Within DFT (PBEsol), Ta5NbN6 (Cm) (+1% uniaxial strain along [100]) is found to have a lattice parameter a of 10.36 Å, a b of 5.783 Å, a unit-cell edge length c of 5.182 Å, a ρ of 13.27 g/cm3, an avg. NN distance rNN of 2.077 Å and a shortest Nb–neighbor distance in the first coordination shell of 2.165 Å.